Task: estimate the TASK result for Ba substituting for Cs in Cs2Sb2Al2O7 [P-3m1] (1 in 6) (remark: doubtful).
Answer: M$_{tot}$ per cell 0.992 μ_B

Task: estimate the HSE12 result for the (100) surface of TlHfSe2Cl [P21/m] (8.2 Å film).
Answer: calculated lowest direct bandgap 2.658 eV